Sc + Hf system (two neutral atoms in free space), lowest electronic state found, the interaction energy over the bare nuclei's repulsion / scalar-relativistic r2SCAN (remark: not checked against measurements; lacks spin-orbit coupling, which matters here) / screening function (1.6 Å apart) 0.000547 / screening function (1.8 Å apart) 0.000142 / screening function (2 Å apart) -5.66e-05 / screening function (2.2 Å apart) -0.000131
IrAl (space group Pm-3m), H at a vacancy trap on the Al sublattice / r2SCAN+rVV10 on rescaled r2SCAN geometries (remark: not checked against measurements; the real crystal is probably full of vacancies, unlike this ideal one) / log10 of the vacancies per host atom needed to trap half of the H (100 °C) -15.2 / log10 of the vacancies per host atom needed to trap half of the H (400 °C) -8.9 / log10 of the vacancies per host atom needed to trap half of the H (800 °C) -6.0